DFT results

SevenNet-l3i5 (machine-learned potential) predicts that LiIr2Tl [P63/mmc, hexagonal] (remark: without LO-TO splitting) has a highest zone-center phonon frequency of 408 cm⁻¹.
LAK predicts that BaB6 [Pm-3m] (remark: without LO-TO splitting) has a highest zone-center phonon frequency of 1117 cm⁻¹.
DFT (PBEsol) gives LaTiAl4 [P6/mmm, hexagonal] (+4.5% uniaxial strain along [11-20]) (remark: without LO-TO splitting) a highest zone-center phonon frequency of 364 cm⁻¹.
PET-OMAD-S (machine-learned potential) predicts that B2NP [R3m, rhombohedral] (+1.5% biaxial strain in the (0001) plane, other dimensions held) (remark: without LO-TO splitting) has a highest zone-center phonon frequency of 978 cm⁻¹.
PET-MAD-S 1.6 (machine-learned potential) gives LuGa2AlS6 [R3, rhombohedral] (remark: without LO-TO splitting) a highest zone-center phonon frequency of 367 cm⁻¹.
DFT (PBE) gives HfSi [Cmmm, orthorhombic] (on the lattice of TiSi) (remark: without LO-TO splitting) a highest zone-center phonon frequency of 397 cm⁻¹.
DFT (PBEsol) gives NiCuAl2 [P4/mmm, tetragonal] (remark: without LO-TO splitting) a highest zone-center phonon frequency of 350 cm⁻¹.
PET-OMAD-S (machine-learned potential) gives an atomically thin sheet of ordered In0.75Ga0.25Se0.75S0.25 (remark: without LO-TO splitting) a highest zone-center phonon frequency of 294 cm⁻¹.